Relaxed structures from a DFT study of a Ge dangling bond (backed by two Ge and one O) near the interface of GeO2 on Ge(001)

They can include metastable forms and reference structures, such as a clean host or a free molecule. Learned potentials proposed many of the starting structures, and made any amorphous part.

A reaction's end (FGe124H6O63, net moment 1 μB), relaxed in r2SCAN:
194
Lattice="11.3532 0 0 0 11.3532 0 0.4811 -0.3806 28.5721" pbc="T T T"
O 4.996 4.834 0.108
H 4.335 9.297 0.055
O 5.79 0.569 0.564
O 3.146 2.837 0.82
O 8.568 8.24 0.786
H 11.131 5.444 1.015
Ge 7.204 1.369 1.304
Ge 2.03 7.437 1.284
Ge 9.756 9.479 1.313
Ge 1.959 1.656 1.441
Ge 4.27 4.033 1.512
Ge 10.171 4.372 1.525
Ge 3.853 9.179 1.482
Ge 7.44 7.12 1.65
Ge 0.189 8.403 2.649
Ge 8.595 11.198 2.647
Ge 2.939 5.642 2.749
Ge 3.043 11.189 2.704
Ge 0.17 2.764 2.75
Ge 5.907 2.793 2.821
Ge 5.725 8.366 2.851
Ge 8.729 5.608 3.019
Ge 10.057 1.28 4.084
Ge 1.508 9.892 4.143
Ge 4.477 1.27 4.154
Ge 1.538 4.212 4.191
Ge 7.174 9.874 4.166
Ge 7.244 4.182 4.307
Ge 4.386 6.923 4.275
Ge 10.2 7.064 4.257
Ge 3.009 2.741 5.529
Ge 8.694 2.709 5.595
Ge 2.946 8.44 5.575
Ge 8.664 8.477 5.564
Ge 0.099 11.273 5.584
Ge 0.183 5.606 5.673
Ge 5.801 5.561 5.708
Ge 5.841 11.272 5.653
Ge 1.554 1.353 6.964
Ge 10.082 4.17 7.02
Ge 7.255 7.05 7.006
Ge 4.384 9.844 7.01
Ge 10.05 9.87 7.039
Ge 7.269 1.332 7.051
Ge 4.38 4.121 7.062
Ge 1.583 7.027 7.064
Ge 2.964 -0.069 8.393
Ge 0.163 2.768 8.421
Ge 8.65 5.61 8.41
Ge 5.82 8.442 8.434
Ge 11.482 8.438 8.443
Ge 8.661 -0.073 8.486
Ge 5.833 2.734 8.461
Ge 2.984 5.587 8.467
Ge 4.378 1.323 9.847
Ge 7.235 4.211 9.839
Ge 1.57 9.865 9.83
Ge 10.1 1.371 9.859
Ge 1.559 4.166 9.886
Ge 4.413 7.016 9.862
Ge 10.054 7.013 9.858
Ge 7.216 9.861 9.885
Ge 11.535 -0.058 11.24
Ge 8.679 2.825 11.243
Ge 5.758 -0.09 11.287
Ge 3 2.748 11.298
Ge 5.797 5.58 11.281
Ge 11.476 5.598 11.273
Ge 8.641 8.433 11.289
Ge 2.996 8.461 11.258
Ge 7.171 1.44 12.576
Ge 1.56 7.037 12.64
Ge 10.105 9.897 12.631
Ge 1.611 1.293 12.717
Ge 10.086 4.198 12.736
Ge 7.186 7.009 12.687
Ge 4.382 4.184 12.751
Ge 4.358 9.859 12.77
Ge 8.617 0.032 13.884
Ge 11.56 2.727 14.086
Ge 2.929 5.636 14.12
Ge 8.609 5.619 14.109
Ge 5.765 8.396 14.147
Ge 11.551 8.477 14.056
Ge 5.811 2.749 14.162
Ge 2.964 -0.095 14.278
Ge 7.282 9.93 15.287
Ge 10.074 1.299 15.382
Ge 10.036 7.131 15.385
Ge 1.664 4.076 15.545
Ge 7.234 4.197 15.561
Ge 4.264 7.037 15.628
Ge 4.495 1.264 15.678
Ge 1.525 9.79 15.718
Ge 9.126 9.036 16.547
Ge 10.885 10.81 16.742
Ge 8.969 2.968 16.763
Ge 6.005 -0.22 16.906
Ge 5.621 5.465 16.899
Ge 3.338 2.997 17.007
H 11.346 6.576 17.104
O 9.975 4.364 17.206
Ge 11.588 5.069 17.233
Ge 2.922 8.392 17.269
O 4.511 4.226 17.542
H 6.883 0.623 17.83
O 6.354 6.424 18.204
O 8.39 8.805 18.157
O 8.532 2.184 18.289
O 10.88 0.179 18.376
Ge 4.705 9.678 18.375
O 2.498 2.479 18.49
O 2.077 7.362 18.519
F 0.855 4.834 18.847
O 3.988 11.056 19.229
O 10.662 7.437 19.311
O 6.89 3.947 19.59
Ge 9.207 8.382 19.641
O 1.126 9.648 19.646
O 5.491 8.711 19.651
Ge 8.361 2.997 19.819
Ge 6.363 7.199 19.778
Ge 0.954 7.907 19.768
Ge 11.14 10.75 19.912
O 9.846 3.855 20.121
Ge 2.7 2.928 20.177
O 3.957 4.135 20.26
O 7.973 7.466 20.448
O 9.746 9.828 20.477
Ge 5.605 4.368 20.731
Ge 4.09 0.147 20.902
O 11.615 0.655 20.989
O 1.345 3.562 21.046
O 5.706 6.096 20.987
O 3.076 1.52 21.13
O 8.123 1.843 21.102
O 5.745 0.542 21.319
Ge 11.022 3.803 21.415
O 1.24 7.483 21.44
O 3.564 10.15 21.861
Ge 6.666 1.817 22.072
O 5.95 3.418 22.159
O 10.852 5.352 22.159
O 10.568 2.628 22.628
O 5.72 8.36 22.572
Ge 11.268 1.031 22.663
Ge 0.422 6.676 22.778
O 10.143 -0.151 23.23
Ge 4.463 9.451 23.174
O 10.455 7.537 23.602
O 1.332 0.97 23.686
O 7.085 1.449 23.709
O 3.459 2.854 23.657
O 7.721 6.374 23.713
Ge 6.133 7.127 23.773
O 1.707 6.237 23.888
O 4.682 6.101 23.967
H 3.958 3.561 24.084
O 3.252 8.598 24.1
O 5.061 10.795 24.125
Ge 3.197 6.91 24.544
Ge 6.605 0.05 24.629
Ge 2.124 2.24 24.588
Ge 9.253 6.709 24.607
O 7.956 10.289 24.625
O 0.979 3.532 24.851
Ge 9.561 11.007 24.873
O 10.056 5.242 25.128
O 6.037 8.208 25.166
O 10.487 9.721 25.581
H 9.546 0.935 25.683
O 2.789 1.532 26.044
Ge 11.256 4.294 25.977
O 8.741 7.609 26.034
O 6.447 0.655 26.266
O 3.099 6.692 26.28
Ge 7.099 8.004 26.524
O 1.712 10.175 26.48
O 10.391 2.998 26.794
O 0.466 7.708 26.947
Ge 11.546 9.426 26.906
Ge 2.656 0.15 27.08
O 0.891 5.075 27.206
O 6.386 6.604 27.281
Ge 1.756 6.605 27.429
O 6.908 9.445 27.498
O 4.205 10.775 27.451
Ge 5.945 10.933 27.538
O 8.111 4.347 27.647
Ge 9.356 3.227 28.204
Ge 6.945 5.41 28.436
O 10.821 9.922 28.426
O 1.777 0.633 28.514
O 8.608 1.653 28.514

A reaction's end (FGe124H6O63, net moment 1 μB), relaxed in r2SCAN:
194
Lattice="11.3532 0 0 0 11.3532 0 0.4811 -0.3806 28.5721" pbc="T T T"
O 5.006 4.817 0.101
H 4.349 9.267 0.055
O 5.791 0.562 0.586
O 3.157 2.822 0.815
O 8.571 8.222 0.782
H 11.14 5.425 1.015
Ge 7.214 1.365 1.31
Ge 2.029 7.429 1.283
Ge 9.756 9.466 1.304
Ge 1.965 1.644 1.432
Ge 4.278 4.021 1.506
Ge 10.178 4.354 1.525
Ge 3.86 9.16 1.481
Ge 7.446 7.104 1.654
Ge 0.19 8.391 2.647
Ge 8.602 11.184 2.643
Ge 0.177 2.745 2.749
Ge 2.942 5.627 2.741
Ge 3.049 11.173 2.695
Ge 5.914 2.784 2.825
Ge 5.73 8.349 2.853
Ge 8.738 5.59 3.019
Ge 4.484 1.251 4.148
Ge 10.066 1.259 4.082
Ge 1.517 9.876 4.139
Ge 1.548 4.193 4.186
Ge 7.183 9.857 4.163
Ge 7.255 4.165 4.31
Ge 4.391 6.903 4.272
Ge 10.211 7.044 4.256
Ge 3.018 2.72 5.524
Ge 8.703 2.687 5.595
Ge 2.954 8.42 5.572
Ge 8.673 8.456 5.561
Ge 0.109 11.252 5.582
Ge 5.848 11.253 5.65
Ge 5.809 5.541 5.707
Ge 0.195 5.582 5.673
Ge 1.564 1.332 6.96
Ge 7.278 1.308 7.05
Ge 10.096 4.141 7.022
Ge 7.265 7.027 7.002
Ge 4.394 9.821 7.008
Ge 10.061 9.845 7.036
Ge 4.391 4.096 7.059
Ge 1.597 7.003 7.063
Ge 2.972 -0.091 8.389
Ge 0.176 2.736 8.427
Ge 8.662 5.584 8.403
Ge 5.833 8.419 8.431
Ge 11.49 8.411 8.44
Ge 8.671 -0.099 8.483
Ge 5.842 2.709 8.46
Ge 3.001 5.561 8.466
Ge 4.384 1.297 9.845
Ge 7.254 4.182 9.832
Ge 1.58 9.838 9.822
Ge 10.115 1.33 9.865
Ge 1.573 4.142 9.882
Ge 4.435 6.987 9.861
Ge 10.063 6.984 9.854
Ge 7.229 9.835 9.884
Ge 8.696 2.795 11.237
Ge 3.008 8.433 11.243
Ge 5.766 -0.118 11.281
Ge 11.541 -0.109 11.253
Ge 3.01 2.723 11.298
Ge 5.826 5.553 11.278
Ge 11.489 5.571 11.266
Ge 8.65 8.402 11.289
Ge 7.186 1.408 12.564
Ge 1.579 7.01 12.627
Ge 1.613 1.265 12.709
Ge 4.41 4.159 12.737
Ge 10.107 4.164 12.728
Ge 7.208 6.977 12.702
Ge 10.118 9.836 12.656
Ge 4.372 9.818 12.76
Ge 8.617 -0.013 13.871
Ge 5.836 2.724 14.146
Ge 11.577 2.707 14.09
Ge 2.94 5.6 14.09
Ge 8.662 5.605 14.11
Ge 11.57 8.409 14.088
Ge 2.985 -0.119 14.246
Ge 5.769 8.359 14.156
Ge 7.293 9.888 15.292
Ge 10.057 1.272 15.358
Ge 1.608 4.146 15.542
Ge 7.267 4.186 15.535
Ge 10.133 7.008 15.492
Ge 4.476 1.269 15.638
Ge 4.256 6.991 15.636
Ge 1.532 9.793 15.7
Ge 9.142 8.969 16.535
Ge 10.867 10.784 16.708
Ge 8.945 2.908 16.777
Ge 6.014 -0.193 16.874
Ge 3.33 3.03 16.943
Ge 5.648 5.423 16.887
Ge 11.32 5.374 16.932
Ge 2.973 8.461 17.248
O 10.066 4.176 17.282
O 4.694 4.047 17.486
H 6.902 0.661 17.776
O 6.364 6.418 18.184
O 8.402 8.801 18.155
O 10.796 0.179 18.333
O 8.487 2.16 18.321
O 2.586 2.388 18.419
F 2.346 5.155 18.373
Ge 4.742 9.735 18.388
H 2.279 6.131 18.542
O 2.104 7.513 18.636
O 10.696 7.498 19.346
O 3.986 11.075 19.259
O 6.842 3.948 19.6
O 5.511 8.724 19.639
Ge 9.195 8.394 19.651
O 1.097 9.785 19.711
Ge 8.312 3.005 19.832
Ge 6.363 7.199 19.752
Ge 0.934 8.06 19.864
Ge 11.048 10.83 19.901
Ge 2.658 2.946 20.072
O 9.732 3.952 20.156
O 3.949 4.083 20.328
O 7.972 7.451 20.442
O 9.704 9.85 20.492
O 1.206 3.752 20.573
Ge 5.588 4.39 20.755
Ge 3.997 0.223 20.92
O 11.444 0.776 20.957
O 5.657 6.127 20.958
O 2.865 1.528 21.079
O 8.091 1.875 21.147
O 5.627 0.703 21.339
Ge 11.01 3.881 21.34
O 1.252 7.619 21.517
O 3.531 10.207 21.888
Ge 6.632 1.892 22.119
O 10.902 5.438 22.081
O 5.984 3.52 22.223
O 10.692 2.759 22.637
O 5.71 8.399 22.585
Ge 11.223 1.099 22.662
Ge 0.433 6.728 22.806
O 10.05 -0.023 23.245
Ge 4.443 9.485 23.18
O 3.423 2.81 23.596
O 10.455 7.563 23.628
O 1.284 0.96 23.684
O 7.049 1.482 23.746
O 7.723 6.412 23.72
Ge 6.134 7.167 23.785
O 1.721 6.244 23.89
H 3.937 3.523 23.995
O 4.689 6.132 23.973
O 3.243 8.618 24.109
O 5.045 10.818 24.142
Ge 2.116 2.212 24.581
Ge 9.255 6.721 24.623
Ge 3.203 6.93 24.557
O 7.942 10.317 24.649
Ge 6.585 0.071 24.654
Ge 9.538 -0.302 24.902
O 1.021 3.534 24.889
O 10.075 5.245 25.099
O 6.044 8.233 25.188
O 10.512 9.764 25.542
H 9.519 0.948 25.756
O 2.821 1.486 26.005
Ge 11.259 4.297 25.979
O 8.753 7.62 26.053
O 6.43 0.663 26.295
O 3.098 6.701 26.289
Ge 7.107 8.009 26.544
O 1.724 10.151 26.491
O 10.387 2.998 26.783
O 0.454 7.706 26.91
Ge 11.538 9.426 26.886
Ge 2.664 0.133 27.079
O 0.876 5.087 27.214
O 6.394 6.6 27.284
Ge 1.744 6.616 27.429
O 6.922 9.449 27.52
O 4.205 10.759 27.476
O 8.122 4.347 27.641
Ge 5.945 10.928 27.562
Ge 9.36 3.22 28.202
Ge 6.951 5.4 28.437
O 10.805 9.908 28.406
O 1.775 0.648 28.495
O 8.605 1.648 28.508

A reaction's end (FGe124H6O63, net moment 1 μB), relaxed in r2SCAN:
194
Lattice="11.3532 0 0 0 11.3532 0 0.4811 -0.3806 28.5721" pbc="T T T"
O 5.006 4.817 0.114
H 4.348 9.292 0.06
O 5.789 0.556 0.57
O 3.154 2.822 0.826
O 8.575 8.229 0.788
H 11.143 5.424 1.018
Ge 7.205 1.359 1.305
Ge 2.034 7.429 1.272
Ge 9.761 9.47 1.314
Ge 1.965 1.644 1.448
Ge 4.276 4.02 1.518
Ge 10.178 4.355 1.526
Ge 3.861 9.168 1.485
Ge 7.449 7.11 1.654
Ge 0.196 8.389 2.65
Ge 8.599 11.186 2.648
Ge 2.941 5.633 2.745
Ge 3.05 11.175 2.71
Ge 0.175 2.749 2.758
Ge 5.912 2.779 2.829
Ge 5.733 8.354 2.855
Ge 8.739 5.593 3.022
Ge 10.064 1.262 4.087
Ge 1.517 9.874 4.147
Ge 4.486 1.253 4.162
Ge 1.547 4.199 4.194
Ge 7.183 9.859 4.171
Ge 7.254 4.166 4.312
Ge 4.392 6.907 4.274
Ge 10.214 7.044 4.265
Ge 3.017 2.726 5.535
Ge 8.703 2.689 5.6
Ge 2.957 8.422 5.579
Ge 8.674 8.459 5.569
Ge 0.107 11.254 5.587
Ge 5.809 5.545 5.709
Ge 0.197 5.584 5.688
Ge 5.851 11.254 5.662
Ge 1.562 1.334 6.968
Ge 10.094 4.139 7.03
Ge 7.265 7.029 7.01
Ge 4.395 9.822 7.018
Ge 10.062 9.85 7.046
Ge 7.282 1.312 7.06
Ge 4.391 4.105 7.068
Ge 1.604 7.008 7.075
Ge 2.972 -0.089 8.396
Ge 0.172 2.735 8.439
Ge 8.663 5.586 8.41
Ge 5.833 8.42 8.444
Ge 11.494 8.415 8.448
Ge 8.674 -0.095 8.498
Ge 5.844 2.717 8.465
Ge 3.006 5.57 8.486
Ge 4.386 1.304 9.845
Ge 7.255 4.187 9.842
Ge 1.582 9.842 9.834
Ge 10.117 1.33 9.889
Ge 1.565 4.149 9.889
Ge 4.443 6.995 9.89
Ge 10.068 6.985 9.859
Ge 7.232 9.835 9.895
Ge 0.192 -0.117 11.276
Ge 5.768 -0.108 11.281
Ge 3.005 2.73 11.292
Ge 8.693 2.806 11.253
Ge 5.845 5.558 11.306
Ge 11.485 5.576 11.283
Ge 3.007 8.445 11.268
Ge 8.657 8.398 11.294
Ge 7.183 1.413 12.573
Ge 1.571 7.017 12.65
Ge 1.621 1.272 12.712
Ge 4.397 4.164 12.732
Ge 7.243 6.977 12.732
Ge 10.121 9.816 12.675
Ge 10.095 4.18 12.753
Ge 4.377 9.845 12.77
Ge 8.624 -0.015 13.864
Ge 5.812 2.73 14.141
Ge 11.563 2.699 14.08
Ge 2.956 5.619 14.098
Ge 5.784 8.376 14.138
Ge 11.568 8.399 14.138
Ge 8.68 5.615 14.192
Ge 2.985 -0.095 14.269
Ge 7.304 9.894 15.285
Ge 10.061 1.256 15.357
Ge 1.641 4.105 15.51
Ge 7.218 4.172 15.551
Ge 4.276 7.041 15.615
Ge 10.153 7.023 15.619
Ge 4.498 1.275 15.675
Ge 1.551 9.804 15.71
Ge 9.14 9.02 16.584
Ge 8.884 2.858 16.744
Ge 10.901 10.801 16.735
Ge 6.025 -0.215 16.891
Ge 11.311 5.23 16.872
Ge 5.628 5.474 16.891
Ge 3.322 3.038 16.976
O 9.966 4.166 17.218
Ge 2.96 8.438 17.244
O 4.5 4.252 17.532
H 6.914 0.636 17.793
O 6.382 6.436 18.189
O 8.338 8.945 18.178
O 8.47 2.113 18.3
O 10.865 0.19 18.361
Ge 4.719 9.722 18.38
O 2.487 2.523 18.453
F 0.607 5.319 18.486
O 2.087 7.429 18.469
O 10.629 7.577 19.146
O 3.987 11.095 19.233
O 6.852 3.923 19.567
Ge 9.186 8.471 19.631
O 5.511 8.74 19.642
O 1.141 9.69 19.631
Ge 0.923 7.947 19.683
Ge 8.326 2.977 19.805
Ge 6.381 7.226 19.756
Ge 11.151 10.78 19.903
Ge 2.681 2.989 20.13
O 9.793 3.864 20.092
O 3.953 4.174 20.264
O 7.99 7.502 20.431
O 9.76 9.876 20.508
Ge 5.604 4.394 20.724
O 1.282 3.769 20.779
Ge 4.039 0.214 20.902
O 11.621 0.689 20.98
O 5.745 6.119 20.974
O 2.99 1.577 21.102
O 8.105 1.871 21.136
H 3.535 7.367 21.058
O 5.686 0.629 21.325
Ge 11 3.841 21.352
O 1.112 7.519 21.369
O 3.528 10.219 21.872
Ge 6.64 1.868 22.094
O 10.789 5.367 22.135
O 5.946 3.477 22.174
O 10.652 2.672 22.6
O 5.704 8.406 22.57
Ge 11.281 1.048 22.657
Ge 11.715 6.698 22.731
O 10.127 -0.103 23.227
Ge 4.434 9.488 23.165
O 3.439 2.859 23.643
O 10.416 7.552 23.591
O 1.328 0.975 23.702
O 7.045 1.486 23.731
O 7.688 6.388 23.699
O 1.679 6.263 23.805
Ge 6.104 7.152 23.756
O 4.648 6.128 23.919
H 3.933 3.584 24.046
O 3.222 8.625 24.08
O 5.038 10.814 24.137
Ge 3.157 6.929 24.494
Ge 6.584 0.07 24.634
Ge 2.119 2.25 24.601
Ge 9.222 6.71 24.594
O 7.939 10.316 24.604
Ge 9.542 -0.319 24.867
O 0.989 3.554 24.866
O 10.034 5.243 25.107
O 6.008 8.205 25.169
O 10.461 9.745 25.58
H 9.52 0.956 25.684
Ge 11.234 4.305 25.97
O 8.718 7.607 26.025
O 2.795 1.546 26.052
O 3.058 6.679 26.226
O 6.437 0.658 26.278
Ge 7.077 7.996 26.521
O 1.692 10.203 26.462
O 10.38 2.998 26.784
O 0.458 7.728 26.925
Ge 11.532 9.445 26.896
Ge 2.652 0.158 27.081
O 0.848 5.098 27.208
O 6.374 6.598 27.291
Ge 1.74 6.616 27.405
O 6.898 9.441 27.492
O 4.194 10.769 27.455
Ge 5.936 10.928 27.542
O 8.117 4.349 27.649
Ge 9.356 3.221 28.203
Ge 6.947 5.404 28.44
O 10.82 9.922 28.428
O 1.776 0.632 28.52
O 8.603 1.648 28.512

A reaction's end (FGe124H6O63, net moment 1 μB), relaxed in r2SCAN:
194
Lattice="11.3532 0 0 0 11.3532 0 0.4811 -0.3806 28.5721" pbc="T T T"
H 4.318 9.279 0.048
O 5.064 4.717 0.103
O 5.738 0.591 0.566
O 3.147 2.819 0.814
O 8.569 8.233 0.784
H 11.136 5.414 1.006
Ge 7.167 1.371 1.303
Ge 2.014 7.444 1.317
Ge 9.738 9.499 1.286
Ge 1.963 1.64 1.44
Ge 4.274 4.003 1.515
Ge 10.177 4.353 1.54
Ge 3.859 9.167 1.481
Ge 7.46 7.109 1.663
Ge 0.187 8.433 2.647
Ge 8.592 11.206 2.632
Ge 2.958 5.637 2.735
Ge 3.067 11.182 2.697
Ge 0.19 2.751 2.753
Ge 5.91 2.788 2.844
Ge 5.745 8.363 2.841
Ge 8.759 5.606 3.03
Ge 10.082 1.265 4.072
Ge 1.538 9.893 4.137
Ge 4.503 1.249 4.159
Ge 1.577 4.198 4.178
Ge 7.203 9.863 4.157
Ge 7.279 4.173 4.306
Ge 4.42 6.909 4.258
Ge 10.238 7.064 4.253
Ge 3.051 2.734 5.519
Ge 8.741 2.702 5.583
Ge 2.993 8.434 5.551
Ge 8.708 8.473 5.553
Ge 0.14 11.273 5.574
Ge 5.885 11.261 5.648
Ge 0.24 5.601 5.659
Ge 5.845 5.56 5.696
Ge 1.609 1.343 6.949
Ge 7.329 1.317 7.034
Ge 4.438 4.11 7.043
Ge 10.148 4.153 7.002
Ge 1.656 7.016 7.043
Ge 7.315 7.037 6.988
Ge 4.439 9.824 6.994
Ge 10.11 9.856 7.023
Ge 3.031 -0.077 8.368
Ge 5.904 2.729 8.431
Ge 0.236 2.756 8.41
Ge 3.065 5.584 8.449
Ge 8.728 5.6 8.382
Ge 0.207 8.426 8.412
Ge 5.895 8.435 8.413
Ge 8.733 -0.082 8.465
Ge 4.461 1.31 9.81
Ge 10.189 1.339 9.842
Ge 7.332 4.186 9.802
Ge 4.517 6.999 9.844
Ge 10.147 6.997 9.821
Ge 1.652 9.846 9.798
Ge 1.643 4.162 9.856
Ge 7.303 9.847 9.861
Ge 0.265 -0.103 11.225
Ge 5.858 -0.087 11.249
Ge 8.775 2.803 11.21
Ge 0.212 5.585 11.241
Ge 5.933 5.572 11.248
Ge 8.754 8.427 11.248
Ge 3.103 8.46 11.216
Ge 3.099 2.747 11.251
Ge 1.706 1.282 12.643
Ge 7.298 1.406 12.555
Ge 1.673 7.027 12.577
Ge 10.201 9.854 12.646
Ge 4.528 4.161 12.684
Ge 10.178 4.174 12.701
Ge 7.343 6.992 12.653
Ge 4.478 9.858 12.722
Ge 8.721 0.004 13.905
Ge 0.29 2.681 14.02
Ge 3.082 5.629 13.999
Ge 0.334 8.438 14.04
Ge 5.972 2.751 14.118
Ge 8.755 5.619 14.111
Ge 5.933 8.41 14.065
Ge 3.085 -0.069 14.193
Ge 7.413 9.885 15.328
Ge 10.177 1.28 15.401
Ge 1.768 4.091 15.369
Ge 10.254 7.042 15.454
Ge 4.429 7.053 15.476
Ge 4.632 1.275 15.591
Ge 7.378 4.191 15.573
Ge 1.679 9.808 15.627
Ge 11.462 5.288 16.649
Ge 9.281 8.964 16.58
Ge 11.035 10.773 16.721
Ge 3.442 3.031 16.846
Ge 9.102 2.956 16.831
Ge 5.713 5.488 16.83
Ge 6.069 11.12 16.905
Ge 3.03 8.325 17.048
O 10.274 4.19 17.343
O 4.53 4.305 17.463
H 6.949 0.623 17.823
F 1.003 5.799 18.066
O 6.404 6.449 18.155
O 8.539 8.628 18.155
O 11.001 0.151 18.35
O 2.658 2.363 18.28
Ge 4.671 9.655 18.317
O 8.637 2.263 18.396
O 3.908 11.005 19.18
O 6.715 3.891 19.512
H 2.203 6.208 19.61
O 5.521 8.75 19.596
Ge 6.336 7.211 19.735
O 10.699 7.355 19.666
Ge 9.229 8.319 19.731
O 1.095 9.569 19.684
Ge 2.592 2.872 19.949
Ge 8.265 3.114 19.872
O 2.357 7.113 19.907
Ge 11.136 10.72 19.901
O 0.993 3.512 20.171
O 3.755 4.161 20.208
O 9.552 4.2 20.35
Ge 0.888 7.948 20.32
O 9.683 9.871 20.427
O 7.91 7.474 20.489
Ge 5.432 4.381 20.633
Ge 3.981 0.159 20.838
O 5.575 6.103 20.875
O 11.551 0.63 20.997
O 2.904 1.519 21.003
O 5.618 0.635 21.246
O 8.03 1.958 21.159
Ge 11.039 3.939 21.245
O 3.499 10.171 21.838
O 11.517 5.465 21.906
Ge 6.525 1.889 22.054
O 5.769 3.475 22.095
O 0.785 8.136 22.057
O 10.763 2.788 22.527
Ge 11.212 1.099 22.638
O 5.591 8.295 22.632
Ge 11.602 6.791 23.026
O 9.963 0.072 23.247
Ge 4.365 9.459 23.168
O 3.346 2.816 23.592
O 10.038 7.321 23.604
O 1.223 0.956 23.726
O 6.911 1.517 23.7
H 3.804 3.593 23.935
O 7.437 6.181 23.908
Ge 5.928 7.082 23.877
O 4.442 6.115 24.057
O 3.144 8.667 24.135
O 4.989 10.802 24.098
O 1.448 6.397 24.243
Ge 6.514 0.089 24.614
Ge 2.058 2.219 24.599
O 7.871 10.337 24.608
Ge 8.988 6.526 24.747
Ge 3.035 7.017 24.687
Ge 9.48 -0.318 24.888
O 0.976 3.553 24.907
O 9.952 5.122 25.157
O 5.901 8.2 25.243
O 10.439 9.702 25.489
H 9.475 0.879 25.817
O 2.763 1.505 26.031
Ge 11.224 4.276 26.027
O 8.593 7.531 26.13
O 6.357 0.672 26.261
O 3.046 6.854 26.428
O 1.628 10.18 26.472
Ge 6.96 7.99 26.603
O 10.41 2.955 26.854
Ge 11.447 9.446 26.876
O 11.705 7.731 27.028
Ge 2.6 0.132 27.078
O 0.837 5.11 27.234
O 6.26 6.605 27.395
Ge 1.663 6.653 27.511
O 6.857 9.471 27.518
O 4.145 10.75 27.455
Ge 5.881 10.952 27.543
O 8.16 4.408 27.632
Ge 9.338 3.226 28.228
O 10.698 9.977 28.374
O 1.747 0.627 28.523
O 8.534 1.677 28.501
Ge 6.945 5.389 28.466
